We ran RPBE//rev-vdW-DF2 on SiCl4 adsorbed on Ni-terminated δ-Ni2Si(100) (axes b < a < c) precovered with 7.6 O per nm² (1.05 nm² cell) (remark: the same calculation in rev-vdW-DF2 missed its lab check on clean surfaces; the surface itself rearranges; the layer rearranges into a lower form than its reference; may include a further rebuilding of the surface) and found that its E_ads (negative if bound) is 0.61 eV and its adsorption energy penalty vs. the clean surface (positive = weaker binding) is 0.53 eV.

We ran r2SCAN with semicore states on an O atom (bonded to 1 In, 1 Ga and 1 Zn at 1.85 to 2.05 Å) in amorphous multicomponent oxide with In, Ga and Zn cations in a mole ratio of 2:1:3 (defect-free, quenched sample 5) (remark: such values missed their lab check; a learned potential made the glass) and found that its ¹⁷O quadrupole coupling C_Q (eQV_zz/h) is 4.87 MHz.

We ran optB88-vdW//rev-vdW-DF2 on the dissociation of adsorbed Ta(CH3OH)(CH3O)4(NH) to adsorbed Ta(CH3O)4(NH) and CH3OH on N-terminated ε-TaN(10-11) (remark: the same calculation in rev-vdW-DF2 missed its lab check; an earlier saddle may be higher; no saddle was found on the path) and found that its energy of the highest point on the proposed path relative to the adsorbed reactant is 0.12 eV.

When Mg on Si's site next to Si on N's site in beta-Si3N4 (P63/m) (on the N site with 3 Si neighbours at a mean 1.73 Å, net spin 0 μB at charge +1 and 1 μB at charge 0) is calculated with HISS, the mass-weighted displacement ΔQ between charge states +1 and 0 is 2.21 amu^½ Å and the maximum ionic displacement between the +1 and 0 charge states is 0.27 angstrom.

We ran GGA-PBEsol on Zn diffusion along the coincidence interface of Rh(111) with Al-terminated α-Al2O3(0001) (matched at 3:1 surface cells, rotated by 30°, Al2O3 strained by -2.2% and -2.2%) (remark: the same calculation in r2SCAN missed its lab check; an idealized interface; the cell's two interfaces act on each other across the thin layer) and found that its relative energy of substitutional Zn, referenced to the most stable Zn state there is 0.00 eV and its energy of the Zn_Rh–V_Rh pair relative to the most stable Zn state there is 0.48 eV.

When the band of the O-H stretch of hydrogen-bonded OH bonded to Ga and In (one mode per cell) at the reacting site before the step O-H* + O-MoO2Cl* → (O)2MoO2* + HCl (earlier: MoO2Cl2 binds at O-H and loses Cl as HCl) on amorphous InGaZnO4 with 6.9 OH per nm² (1.2 nm² cell) is calculated with rev-vdW-DF2 (remark: not checked against measurements; one small patch, and a learned potential made the glass), the IR intensity per cell with the field normal to the surface is 87 km/mol.

We ran harmonic transition-state theory on RPBE//rev-vdW-DF2 on SiF4* → SiF3* + F* on a RuSi(110) slab (CsCl type, Ru/Si-terminated) with a preadsorbed F coverage of 12.3 nm⁻² (0.97 nm² cell) (remark: the layer has a lower arrangement that the search missed; the surface itself rearranges; counts from the reactant's rearranged layer; may include a further rebuilding of the surface) and found that its decadic logarithm of the reactive sticking coefficient at 300 °C in the absence of blocking by the layer is -30.2.

When a lone Mo adatom at a step of Pd(100) whose edge runs along a close-packed row is calculated with GGA-PBEsol (remark: the same calculation in r2SCAN+rVV10 missed its lab check on metal adatoms; the adatom is metastable, as it's lower once it enters or rearranges the surface), the E_ads at the step foot (vs. free atom, negative = bound) is -6.207 eV.

When Si_Pt at the (111) CTB in cubic Pt (Fm-3m, no. 225) is calculated with PBEsol on r2SCAN geometries (remark: not checked against measurements; a lower structure may be missing), the segregation energy at the site closest to the fault plane (negative = bound) is 0.108 eV.

When Cl at a vacancy of Al near Al on Hf's site in orthorhombic AlHf (Cmcm, no. 63) is calculated with RPBE (remark: not checked against measurements), the formation energy relative to that of off-center Cl on Hf's site is -0.39 eV.

When 3C-SiC (F-43m) with S on 3.12% of the Si sites (1.5×10²¹ cm⁻³) (periodic array of neutral dopants, at the undoped r2SCAN lattice, site symmetry 3m, no spin-orbit coupling) is calculated with HSE06 on r2SCAN geometries (remark: not checked against measurements), the calculated average in-gap impurity band energy relative to the VBM is 1.41 eV, the calculated energy of the in-gap impurity band bottom with respect to the valence band edge is 1.06 eV, the calculated energy above the VBM of the top of the impurity band in the bandgap is 1.51 eV, the fractional occupation of the impurity band in the band gap is 100 %, the S character of the in-gap impurity band is 24 % and the projection of the in-gap impurity band onto the atoms adjacent to S is 38 %.

When the reaction HfCp2(NH)* → HfCp(NH)* + (Cp)* on Hf/N-terminated HfN(100) is calculated with rev-vdW-DF2, the length of the breaking Hf-C bond in the transition state is 3.03 angstrom, the magnitude of the imaginary frequency at the transition state in the rigid-slab approximation is 86 1/cm, the q_ads(TS), net Bader charge is -0.94 e and the zero-point energy correction to the forward activation energy is 0.04 eV.

We ran TASK on r2SCAN geometries on GaAs (F-43m) with Sb on 3.12% of the As sites (6.9×10²⁰ cm⁻³) (periodic array of neutral dopants, at the undoped r2SCAN lattice, no spin-orbit coupling) (remark: not checked against measurements) and found that its electron–dopant scattering potential (rms matrix element × cell volume) for states 0.96 Å⁻¹ apart and 0.42 eV from the band edge is 62 eV Å³.

We ran binary-encounter-Bethe (BEB) theory on Hartree-Fock orbitals with an ωB97M-V threshold on gaseous VH(OEt)3 (name: triethoxohydridovanadium) (remark: not checked against measurements) and found that its total ionization cross section at an incident electron energy of 8 eV is 0.0211 Å², its total ionization cross section at an incident electron energy of 10 eV is 0.180 Å², its total ionization cross section at an incident electron energy of 12 eV is 0.347 Å², its total ionization cross section at an incident electron energy of 15 eV is 1.87 Å², its total ionization cross section at an incident electron energy of 20 eV is 6.44 Å² and its total ionization cross section at an incident electron energy of 30 eV is 14.0 Å².

When the intermediate in the aqueous oxidation of the Ge-Ge bond of Ge(OH)3-GeH3 (a cluster model of germanium) by H2O2 with HF (3 further explicit waters, etchant at 1 mol/L, its parts already together, multistep oxidation; at this point: with the bond broken and nothing in its place) is calculated with B3LYP-D4/C-PCM, the Ge–Ge(leaving group) distance is 5.566 angstrom.

When the reaction Ru(EtCp)2* → Ru(cyclo[C(CHCH3)CHCHCHCH])(EtCp)* + H* on Al-terminated RuAl(100) precovered with 2.5 CH3 per nm² (1.61 nm² cell) is calculated with harmonic transition-state theory on optB88-vdW//rev-vdW-DF2 (remark: the same calculation in rev-vdW-DF2 missed its lab check on clean surfaces' barriers; may be too fast, as any rise to the separated fragments isn't counted), the log₁₀ of the forward rate constant k_f (s⁻¹) at 200 °C is -0.8, the log₁₀ of the forward rate constant k_f (s⁻¹) at 300 °C is 1.5 and the log₁₀ of the forward rate constant k_f (s⁻¹) at 400 °C is 3.2.